DFT results

wurtzite gallium nitride, point defect Ag$_{Ga}$, charge -1, spin 1/2, about C3v symmetry, nucleus: Ga with 4 N at 1.92 to 1.96 Å, 1.92 Å from the atom with the most spin, mean of 3 alike by PBEsol on HSE06 geometries (remark: the isotropic part lacks core polarization) → Fermi contact term for ⁶⁹Ga -41.3 MHz, anisotropic part (A∥ − a$_{iso}$)/2 of the ⁶⁹Ga hyperfine interaction 0.92 MHz
fully H-terminated diamond(111), one H per top-layer C, Hf atom (in C6H18HfN3; bonded to 3 N, and to C of the surface) of the adsorbed product of the step C-H* + Hf(NMe2)4 → C-Hf(NMe2)3* + HNMe2, adsorbed at an areal density of 1.14/nm² by r2SCAN on r2SCAN+rVV10 geometries (remark: the product may have lower forms) → ground-state Bader charge of Hf 2.27 e
clean (110) surface of GaAs following HCl adsorption to a coverage of 8.9 molecules/nm², lateral cell area of 1.35 nm² by HSE06//r2SCAN+rVV10 (remark: a rebuilt layer, which a real surface needn't reach; r2SCAN+rVV10 missed its lab check on level shifts) → surface-modification-induced change in vacuum level relative to the electrostatic potential at the slab center 0.38 eV
Si vacancy near the Al$_2$O$_3$/4H-SiC(0001) interface, 0.8 Å into the 4H-SiC from interface 1, the Si face, (0001), of 4H-SiC against Al2O3, at a site bonded to 3 C + 1 O, Fermi level at the VBM of 4H-SiC, against Si by HISS (remark: one site in one model; the defect moves or rebonds away from this site; a broken-symmetry spin state; not checked against measurements) → formation energy (q = 0) 8.70 eV
Fe on Ga's site near the interface of amorphous Al2O3 on amorphous InGaZnO4, 0.4 Å into the amorphous InGaZnO4 from interface 2, at a site bonded to 5 O by DFT-HSE06 (remark: one site in one model) → spin-only total magnetic moment of the supercell, charge state +1 4 μ_B, Fe–O bond length, the shortest bond of the Fe atom, in charge state +1 1.742 angstrom, IAO partial charge on Fe (charge state +1) 1.77 e, peak single-atom spin from Hirshfeld population analysis, on Fe, in the +1 charge state 3.47 μ_B
ordered Hf$_{0.5}$Zr$_{0.5}$O$_2$ [Pc, #7], nearest-neighbor H$_{i}$–La$_{Zr}$ pair, spin-1/2 center of approximate C1 symmetry in the +1 charge state, polar o-phase, Hf and Zr ordered on alternate (001) planes by r2SCAN on HSE06 geometries (remark: a lower, rearranged state exists) → net unpaired spin on all hydrogen atoms combined 0.00 electrons, net unpaired spin on all hafnium atoms combined -0.01 electrons, net unpaired spin on all lanthanum atoms combined 0.03 electrons, net unpaired spin on all oxygen atoms combined 0.99 electrons, net unpaired spin on all zirconium atoms combined -0.02 electrons
structural model 2 of the SiO$_2$ film on Si$_3$N$_4$, N atom (bonded to 3 Si at 1.73 to 1.77 Å; 3.2 Å from the defect's centre; 5.2 Å into the amorphous Si3N4 from the other interface) at a Si dangling bond (backed by three N) (charge -1; 5.4 Å into the amorphous Si3N4 from the interface) in a stack by DFT-HSE06 (remark: one small model of the interface; the defect has rebonded away from its first site) → ground-state IAO charge of N -1.11 e
monoclinic ZrO2 [P21/c], Mn on Zr's site, charge +1, spin 2, about C1 symmetry, nucleus: Mn with 6 O at 1.83 to 2.05 Å, part of the defect and with the most spin by r2SCAN on HSE06 geometries → atomic spin population (Voronoi partitioning) 2.851 electrons
orthorhombic nickel monosilicide (NiSi) [Pnma, #62], defect complex of Ge_Si with off-centre O_Ni, MnP prototype, 96-site cell, pair distance d = 4.58 Å vs 4.04 Å between their ideal sites, no host neighbors in common, O 3-fold coordinated by Si by DFT-r2SCAN (remark: not checked against measurements; may include binding to the vacancy beside O) → binding energy E$_b$ (positive values indicate an attractive interaction) 0.008 eV
initially bare Si(100), with buckled dimers (p(2×2)), then modified (added HBr: 0.8 per nm²), recoil ejection of SiBr from the surface, kick along the outward normal to the group SiBr as a whole, which has 3 Si-Si bonds to the surface and whose Si lies 2.09 Å below the highest atom, 1.18 nm² cell at 0 K by r2SCAN+rVV10 on r2SCAN geometries (remark: the same calculation in r2SCAN missed its lab check on differences between elements' cohesive energies) → single-point removal energy of neutral SiBr with no geometry optimization 6.58 eV
bare Pt(111) substrate, ordered monolayer of the thiol C7H8S (R-SH → RS* + ½ H2, R = benzyl), 3.75 molecules/nm², 1 per cell by optB88-vdW on rev-vdW-DF2 geometries (remark: this kind of calculation missed its lab check; such changes were mostly too negative; noisy by about 0.05 eV) → ΔΦ -2.01 eV
atomic Cl adsorbed on Al/Ni-terminated NiAl(110) precovered with 5.3 C2H5 per nm², 0.94 nm² cell by rev-vdW-DF2 (remark: the layer rearranges into a lower form than its reference) → shortest interfacial Cl–Al bond, adsorbate Cl to surface Al 2.38 angstrom, shortest interfacial Cl–Ni bond, adsorbate Cl to surface Ni 2.42 angstrom
the aqueous cleavage of the Si-O bond of SiF3-OSiH3 (a cluster model of SiO2) by H2O2 (keeping its O-O bond), 3 further explicit waters, etchant at 1 mol/L, associative path by ωB97M-V/C-PCM//B3LYP-D4 (remark: this method missed its lab check) → Gibbs free energy of the reactant complex relative to the separated reactants at 25 °C 29.4 kJ/mol, G$_{rel}$ of the 1st TS (forming Si–O bond, 25 °C, zero at separated reactants) 42.4 kJ/mol, relative free energy ΔG of the adduct IM1 at 25 °C (separated reactants taken as zero) 28.8 kJ/mol, Gibbs free energy change from the isolated reactants to the second transition state (hydrogen transfer) at 25 °C 41.6 kJ/mol, Gibbs energy ΔG of the 2nd intermediate (addition complex) relative to the infinitely separated reactants at 25 °C 33.1 kJ/mol, free energy of the third transition state (Si–O bond forming, hydrogen transfer) with respect to the isolated reactants at 25 °C 65.7 kJ/mol
bare Au(111), reaction W(CO)6 → W(CO)5* + CO* (dissociative adsorption), 1.16 nm² cell by transition-state theory on r2SCAN+rVV10 (remark: this method missed its lab check on barriers; a barrierless path may exist) → lg(k/s⁻¹), adsorbed state → TS, at 300 °C 6.5, lg(k/s⁻¹), adsorbed state → TS, at 400 °C 7.3
α-cristobalite SiO2(101) with 4.9 single silanols per nm², reaction O-Ni(EtCp)* + H2O → O-Ni(OH)* + EtCpH (co-reactant's ligand exchange; following O-H* + Ni(EtCp)2 → O-Ni(EtCp)* + EtCpH; the grafted Ni is bonded to one O and one OH of the surface), 1.63 nm² cell by transition-state theory on r2SCAN+rVV10 (remark: this method missed its lab check on barriers; a lower path may exist; the products lie above the transition state) → log₁₀ of the rate of crossing the barrier from the gas, per free site, in s⁻¹, at p = 1 Torr and T = 100 °C -1.8, log₁₀ of the rate of crossing the barrier from the gas, per free site, in s⁻¹, at p = 1 Torr and T = 200 °C -1.0, log₁₀ of the rate of crossing the barrier from the gas, per free site, in s⁻¹, at p = 1 Torr and T = 300 °C -0.5, log₁₀ of the rate of crossing the barrier from the gas, per free site, in s⁻¹, at p = 1 Torr and T = 400 °C -0.1, lg(k/s⁻¹), adsorbed state → TS, at 100 °C -1.1, lg(k/s⁻¹), adsorbed state → TS, at 200 °C 1.8
Si$_3$H$_8$* → SiH$_3$SiH$_2$* + SiH$_3$* on C54-TiSi$_2$(111) (Si-terminated) with 4.4 CH$_3$CH(CH$_3$)O/nm² preadsorbed, simulation cell of 1.36 nm² in the surface plane by harmonic transition-state theory on optB88-vdW//rev-vdW-DF2 (remark: the same calculation in rev-vdW-DF2 missed its lab check on clean surfaces' barriers; the surface itself rearranges; the layer rearranges into a lower form than its reference; an adsorbed state may be short-lived; it may split as it lands; the layer has a lower arrangement that the search missed; the saddle has no imaginary mode on a rigid slab; counts from the reactant's rearranged layer; the top may be too high, as its layer is in a higher form than the reactant's; the search may have missed a lower arrangement of the layer) → 200 °C forward rate constant, log10(k/s⁻¹) -18.8, 300 °C forward rate constant, log10(k/s⁻¹) -14.1, 400 °C forward rate constant, log10(k/s⁻¹) -10.7
a Si dangling bond (backed by two Si and one O) near the interface of HfSiO4 on Si(001), 0.6 Å into the Si from interface 2, the lower (001) face of Si against HfSiO4, total charge 0, reaction: Si-H + HF → Si-F + H2 by DFT-r2SCAN (remark: one path at one site in one model; an end point may not be fully relaxed; more than one step, with one saddle converged; HSE06 and r2SCAN have different tops; not checked against measurements) → relative energy of the transition structure (zero: neutral passivated defect alone + gaseous HF) 1.10 eV
TiO$_2$ in the rutile structure with Ti partially replaced by In and P (1 and 1, respectively, in 16 formula units), most stable configuration found, fully relaxed cell, monoclinic Cm, parent rutile axes with a ≤ b, monodomain, constant strain, T = 0 K by DFT-PBEsol (remark: the same calculation in r2SCAN+rVV10 missed its lab check; the cell is polar, so this may be a frozen ferroelectric's response; undoped rutile TiO2 comes out much too soft) → ε$_r$ along c between E = −1 and +1 MV/cm 169, field-induced polarisation along c at 1 MV/cm, stiffer sense 14.04 μC/cm2, stored energy per unit volume at 1 MV/cm applied along c in the stiffer sense 6.65 J/cm³, dielectric polarization induced by a c-axis bias of 1 MV/cm of the softer polarity 15.78 μC/cm2, W$_{st}$ at 1 MV/cm (field along the softer of ±c) 7.96 J/cm³
orthorhombic rhodium silicide (RhSi) [Pnma, #62], P bound to the Rh vacancy by r2SCAN+rVV10 on rescaled r2SCAN geometries (remark: not checked against measurements; the lowest interstitial has a host atom off its site, which may take a high barrier to reach; in the undisturbed crystal it would dissolve less, bind to vacancies more strongly and perhaps move faster) → log10 of the vacancy concentration per host atom required to trap 50% of the P at 100 °C -33.2, log10 of the vacancy concentration per host atom required to trap 50% of the P at 400 °C -18.5, log10 of the vacancy concentration per host atom required to trap 50% of the P at 800 °C -11.6
hydroxylated ($\bar{1}$11) face of monoclinic-phase HfO$_2$ bearing 2.3 terminal and 2.3 bridging OH groups per square nanometer, Cl atom (bonded to Sn, and to Hf of the surface; Cl-Sn 2.37 Å, Cl-surface Hf 2.92 Å) of intact adsorbed SnCl4, adsorbed at an areal density of 0.76/nm² by HSE06 ΔSCF on r2SCAN+rVV10 geometries (remark: not checked against measurements; a bond of the surface opens) → Cl 2p3/2 core-level shift (CLS) from the line of Cl bound to Sn in gas-phase SnCl$_4$ -1.58 eV
alpha-Al2O3 [R-3c], Hf on Al's site next to a vacancy of Al, charge +1, spin 3/2, about C1 symmetry, nucleus: Hf with 6 O at 1.92 to 2.25 Å, part of the defect, 4.34 Å from the atom with the most spin by DFT-HSE06 (remark: the ground state is unsure; the isotropic part lacks core polarization) → ¹⁷⁷Hf isotropic hyperfine parameter a$_{iso}$ -0.47 MHz, axial part (A∥ − A$_{iso}$)/2 of the ¹⁷⁷Hf hyperfine tensor 0.06 MHz
Pca2₁ ZrO$_2$ with 6.25% La on cation sites, compensated by vacancies on 1.56% of O sites, film constrained in plane to the (111) net of the polar phase, biaxially strained by -1%, own lowest-energy orientation, alloy modeled by one Zr$_{30}$La$_2$O$_{63}$ SQS by DFT (LDA) (remark: not checked against measurements) → energy referenced to the polar Pca21 film 0.0 meV per formula unit
Pca2₁ Hf$_{0.5}$Zr$_{0.5}$O$_2$ with 12.5% Gd on cation sites, compensated by vacancies on 3.12% of O sites, (001) thin film, in-plane biaxial strain 0%, one Hf$_{14}$Zr$_{14}$Gd$_4$O$_{62}$ quasirandom supercell, homogeneous ferroelectric switching with the path passing through the tetragonal polymorph by r2SCAN+rVV10 (remark: not checked against measurements; the tetragonal structure is distorted; the reversed state isn't stable) → barrier for reaching the tetragonal structure 25.6 meV per formula unit
amorphous-phase Ga$_2$O$_3$, O atom (bonded to 3 Ga at 1.83 to 1.91 Å) (the highest in coupling of 5 such), pristine structure from quench run 5 by HSE06 on r2SCAN geometries (remark: such values missed their lab check; a learned potential made the glass) → oxygen-17 quadrupolar coupling C_Q 6.55 MHz
cubic ScAl [Pm$\bar{3}$m, #221], point defect Mg$_{Sc}$ by DFT-r2SCAN (remark: not checked against measurements) → Mg impurity formation energy, referenced to bulk Mg and bulk Sc 0.91 eV
molybdenite (molybdenum disulfide) [P6$_3$/mmc, #194], nearest-neighbor Re$_{Mo}$–N$_{S}$ pair, 2H phase, experimental lattice parameters, 0 charge state, Cs symmetry by DFT-r2SCAN → N–Re bond length at the defect 2.014 angstrom, total magnetic moment (spin contribution) 0 μ_B
amorphous 4:2:3 indium-gallium-zinc oxide, O atom (neighbours Ga at 1.83 Å (which has 4 O), Zn at 1.96 Å (4 O), In at 2.10 Å (5 O)), no defects, quench #6, broadening = 1 eV, energy calibrated to expt. ZnO peak by r2SCAN with a full core hole (remark: not checked against measurements; a learned potential made the glass) → peak absorption cross section at the oxygen K edge (1st peak out of 4) 1.19 Mb, cross section at the 2nd of 4 maxima in the O K-edge NEXAFS 0.74 Mb, σ$_{peak}$ (O K-edge XAS, peak 3 of 4) 0.46 Mb, absolute height of the 4th of 4 oxygen K-edge XAS peaks 0.40 Mb
hexagonal tungsten disulfide (WS$_2$) [P6$_3$/mmc, #194], 2H polytype, [10$\bar{1}$0] uniaxial tension, all other stress components zero by optB88-vdW (remark: not checked against measurements) → critical engineering strain ε$_c$ at peak tensile stress 25 %
In-Zn-O in the amorphous phase (In:Zn at. ratio 2:1), O atom (bonded to 3 In and 1 Zn; 3.15 Å from the defect) at an O vacancy (charge +2; the missing O was bonded to 4 In and 1 Zn; nearest metals In at 2.3 Å, In at 2.3 Å, Zn at 2.4 Å, In at 2.4 Å and In at 2.5 Å) by DFT-r2SCAN (remark: such values missed their lab check; a learned potential made the glass) → oxygen-17 quadrupolar coupling C_Q -3.07 MHz, asymmetry parameter of the nuclear quadrupole interaction 0.29
the reactant complex of the gas-phase oxidative addition IrCp + H2O → IrHCp(OH), triplet by ωB97X-D3(BJ) → scissile O–H bond distance 0.97 angstrom, O-H Mayer bond order (bond broken by the reaction) 0.96, r_Ir–O (bond formed during the reaction) 2.19 angstrom, Ir-O Mayer bond order (bond formed by the reaction) 0.32, r_Ir–H (bond formed during the reaction) 2.65 angstrom, Ir-H Mayer bond order (bond formed by the reaction) 0.00
amorphous Ga-Zn oxide (Ga:Zn = 1:1), O atom (bonded to 2 Ga and 1 Zn; to 1 Ga and 2 Zn without the defect; 3.66 Å from the defect) at an O vacancy (charge +2; the missing O was bonded to 4 Zn; nearest metals Zn at 2.3 Å, Zn at 2.5 Å, Zn at 2.7 Å, Zn at 2.7 Å and Ga at 3.3 Å) by HSE06 on r2SCAN geometries (remark: such values missed their lab check; a learned potential made the glass) → oxygen-17 quadrupolar coupling C_Q 4.10 MHz
monolayer boron phosphide on a polar monolayer of α-In2Se3-type Ga2Se3, 2×2 on √3×√3 cells, rotated by 30°, the polar layer strained to fit, the polar layer's dipole towards boron phosphide, which lies on its fourfold side by rev-vdW-DF2 (remark: not checked against measurements) → electrostatic potential jump across the slab, top minus bottom vacuum 1.239 V